Calculated properties

compound, system, method, remark, saddle-point energy relative to the isolated reactants [eV]
a-HfO2 with 6.7 F/nm², "reaction Mo(CO)6 → Mo(CO)5* + CO, slab cell with a surface area of 1.19 nm²", r2SCAN+rVV10, this method missed its lab check on barriers; one patch of a glass that a learned potential made; the slab has a lower form, 0.41